Computed values

## Li4SiSb3 (space group Im-3m)
DFT (r2SCAN) results
least plasma energy over polarisations: 8.90 eV
ratio of the second-greatest to the greatest of the three principal plasma energies: 1
share of sunlight that a flat surface absorbs: 6 %
transmittance of daylight through a film 10 nm thick: 40 %
plasmonic quality −ε1/ε2 at 532 nm: 9.04
reflectance at 532 nm: 95 %